{"formula": "Ba2AuP (barium gold phosphide)", "sg": "Fm-3m", "case": "(2 1 1) slab", "xc": "r²SCAN+rVV10", "surface energy γ [J m⁻²]": 0.73}
{"formula": "Si3Te5Se", "sg": "P21/c", "xc": "r2SCAN meta-GGA", "calculated minimum direct energy gap [eV]": 1.32}
{"formula": "MgHg3Se4", "sg": "P-43m", "xc": "HSE06 hybrid DFT", "calculated band gap [eV]": 0.76}
{"formula": "ZnMn4FeN6", "sg": "C2/m", "xc": "r2SCAN meta-GGA", "calculated band gap [eV]": 0.00}
{"formula": "Ni7VO8 (nickel vanadium oxide)", "sg": "Fm-3m", "xc": "r²SCAN+U", "E_form [eV/atom]": -1.33}
{"formula": "HfAl4C4 (hafnium aluminum carbide)", "sg": "P63mc", "xc": "r2SCAN meta-GGA", "E_form [eV/atom]": -0.40}
{"formula": "Ni4Be5Si2 (nickel beryllium silicide)", "sg": "P-3m1", "case": "(10-10) slab, no spin", "xc": "DFT (PBEsol)", "surface energy γ [J m⁻²]": 2.22}
{"formula": "Li2MgSiTe4", "sg": "I-4", "xc": "r²SCAN, of the electrons alone, at long wavelengths", "refractive index": 2.343, "birefringence δ": 0.068}
{"formula": "SrMg2P2", "sg": "P-3m1", "xc": "r²SCAN with the gap of HSE06, with independent particles", "optical constant k of the film at 248 nm": 1.91, "n_film(248 nm)": 3.02}
{"formula": "Ga3GeSbSiSe3", "sg": "P21", "xc": "r²SCANh", "E_form [eV/atom]": -0.41}
{"formula": "Sc5O6", "sg": "C2/m", "xc": "linear response in r²SCAN", "electron-phonon coupling parameter λel-ph": 0.60}
{"formula": "BaGa4O7 (barium gallium oxide)", "sg": "C2/c", "xc": "r2SCAN meta-GGA", "lattice thermal conductivity along the most conductive direction at 300 K (BTE, r2SCAN) [W/(m·K)]": 6.18}